First-principles data

Within DFT (r2SCAN), SrCaPd2Ga2 (space group P-3m1) (on the lattice of SrCaAu2Ga2) is found to have a density of states within about 0.2 eV of the Fermi level of 0.609 states/eV per atom.

Within PET-OMAD-S (machine-learned potential), AgAl4 (space group R-3m, no. 166) (-1% uniaxial strain along [11-20]) (remark: without LO-TO splitting) is found to have a highest zone-center phonon frequency of 320 cm⁻¹.

Within MACE-MPA-0+D3(BJ) (machine-learned potential), SnWMoS6 (space group Cm, no. 8) (+1% uniaxial strain along [010]) (remark: without LO-TO splitting) is found to have a highest zone-center phonon frequency of 406 cm⁻¹.

Within r2SCAN-L, TiCu2Ga (space group Fm-3m) (on the lattice of TiCu2Al) is found to have a density of states within about 0.2 eV of the Fermi level of 0.422 states/eV per atom and a mean Fermi velocity of 4.929 10⁵ m/s.

V2NiPt2Pd (space group Pmm2) was studied in DFT (r2SCAN), where its density equals 13.40 g/cm³, its mean distance to the nearest neighbour equals 2.585 Å, its lattice constant a equals 2.695 Å, its lattice constant b equals 3.685 Å, its lattice constant c equals 8.196 Å and its mean distance from Pt to its 12 nearest neighbours equals 2.695 Å.

Within DFT (r2SCAN), TiRu5 (space group Amm2) is found to have a lattice constant a of 4.320 Å, a lattice constant b of 8.159 Å, a lattice constant c of 4.711 Å, a density of 11.06 g/cm³, a mean distance to the nearest neighbour of 2.665 Å and a mean distance from Ti to its 12 nearest neighbours of 2.706 Å.

Within DFT (LDA), cesium iodide (space group P6_3/mmc, no. 194) is found to have an energy relative to the CsCl type structure of 115.8 meV/atom.

CuGePTe (space group R3m) was studied in DFT-PBEsol, where its elastic constant C13 equals 47.78 GPa, its elastic constant C33 equals 120.4 GPa, its elastic constant C44 equals 28.41 GPa and its Poisson's ratio (Hill average) equals 0.399.

Within hybrid DFT (HSE06), Cs2ZnGeTe4 (space group I-42m, no. 121) (on the lattice of Cs2ZnSnTe4) is found to have a lowest optical phonon at the zone centre (negative if imaginary) of 31.89 cm⁻¹.

As measured, BeO (P63mc) has a transverse speed of sound of 7.35 km/s (ZnO structure, polycrystal) and a Debye temperature of 1173 K. bromellite (beryllia) was studied in DFT-PBEsol, where its transverse speed of sound in a polycrystal equals 7.149 km/s and its elastic Debye temperature equals 1237 K.

Ru2GeO (space group R3m) was studied in r2SCAN+rVV10, where its volume equals 12.9 Å³ per atom.

PtLiAgSb (space group F-43m, no. 216) (on the lattice of PtPdAgSb) was studied in DFT (LDA), where its density of states within about 0.2 eV of the Fermi level equals 0.292 states/eV per atom and its mean Fermi velocity equals 8.327 10⁵ m/s.